First-principles data

clean (110) facet of W, tetrakis(dimethylamido)hafnium adsorbed on a full inhibitor layer of dichlorodimethylsilane (bound by SiMe2Cl2 → SiC2H6* + 2 Cl*; 2.0 per nm²), less one molecule per cell,, 1.48 nm² slab cell, gas phase at 10 Pa / transition-state theory on r²SCAN+rVV10 (remark: not checked against measurements; with estimated vibrations) / log10(equilibrium coverage) of the molecularly adsorbed species at 250 °C, as a fraction of sites and with reactions neglected -5.5